{"compound": "NiCl2(10-14)", "system": "reaction NiH* + Cl* + H2(g) → NiH2* + HCl(g) at a top Ni atom (originally bonded to 5 Cl), 1.44 nm² cell", "method": "r2SCAN+rVV10", "remark": "not checked against measurements; a state may be metastable; includes a rearrangement of the surface", "reaction energy of the ligand's uptake [eV]": 1.15}